DFT results

When a C vacancy close to the SiO2/4H-SiC interface, SiO2 covering both polar faces of the 4H-SiC (depth 3.1 Å in 4H-SiC from interface 2, C-face (000-1) 4H-SiC/SiO2, 4-fold Si-coordinated site) is calculated with hybrid DFT (HSE06) (remark: one site in one model; this method missed its lab check), the vertical (-1 → -2) level relative to the valence band maximum of 4H-SiC is 3.47 eV, the lattice relaxation energy following the vertical -1 → -2 transition is 0.70 eV, the vertical (-2 → -1) level relative to the valence band maximum of 4H-SiC is 2.08 eV, the lattice relaxation energy following the vertical -2 → -1 transition is 0.69 eV and the configuration-coordinate difference ΔQ between the -1 and -2 charge states is 3.5 amu^½ Å.